Calculated properties

r2SCAN meta-GGA run on TaPt (space group P4/mmm, no. 123) finished: number of electrons in occupied 5d states per Ta atom = 4.0, Ta 5d-band center vs. EF (occupied states) = -2.80 eV, number of electrons in occupied 5d states per Pt atom = 8.8, Pt 5d-band center vs. EF (occupied states) = -4.46 eV
r2SCAN meta-GGA run on CrMn2Zn (space group Fm-3m, no. 225) finished: ⟨q_Bader⟩(Cr) = 0.11 e, ⟨q_Bader⟩(Mn) = 0.16 e, ⟨q_Bader⟩(Zn) = -0.42 e